Computed values

| Formula | Space group | Theory | Result |
|---|---|---|---|
| NpTlNaF6 | P-31c | r2SCAN+U | EFG tensor eigenvalue Vzz for F 2.93 ×10²¹ V/m²; asymmetry parameter of the electric field gradient at F 0.43 |
| C28H32B2N8O2S4U | P-1 | r2SCAN+rVV10 | EFG tensor eigenvalue Vzz for O -0.154 ×10²¹ V/m²; asymmetry parameter of the electric field gradient at O 0.93; magnitude of CQ(O) 0.095 MHz; highest NQR transition frequency for O 0.025 MHz |